DFT results

At the r²SCAN+rVV10+SOC level, PbSn2ZnSe3S (space group Cm) shows an enthalpy of formation of -0.53 eV per atom.
According to PET-OMat-S+D3(BJ) (machine-learned potential), trigonal HfSnSSe₃ (space group No. 156) has a modulus of rigidity (Hill average) of 24.94 GPa, a Hill-averaged Young's modulus of 61.69 GPa, an elastic constant C11 of 121.3 GPa, an elastic constant C12 of 31.92 GPa, an elastic constant C13 of 12.86 GPa and an elastic constant C33 of 43.47 GPa.
At the r²SCAN+SOC level, orthorhombic Mg₂Pt₃Zn₃ (space group No. 38) (remark: doubtful: it includes the strain energy of another functional's geometry) shows an enthalpy of formation of -0.64 eV per atom.
At the PET-OMAD-S (machine-learned potential) level, orthorhombic MgHg₂Cd₂S₅ (space group No. 44) (with the lattice vectors of MgHg₂Zn₂S₅) shows a lowest optical-branch frequency at the BZ center (negative for an imaginary mode) of -25.18 cm^-1.
At the r²SCAN level, monoclinic TaCoRh (space group No. 12) (-1% isotropic strain within the (001) plane) (remark: without LO-TO splitting) shows a highest Γ-point phonon frequency of 256 cm^-1.
According to rVV10, trigonal MgIn₂SnO₆ (space group No. 164) has an elastic constant C44 of 27.25 GPa and a ν_H of 0.375.
At the LDA level, monoclinic GaClBrI (space group No. 11) (remark: doubtful) shows a m_h* (harmonic average over directions) of 1.853 m_e.
At the GGA-PBEsol level, monoclinic Cs₂Cd₂SSe₂ (space group No. 12) (biaxially strained by +2% in the (100) plane, cell otherwise fixed) (remark: without LO-TO splitting) shows a highest Γ-point phonon frequency of 326 cm^-1.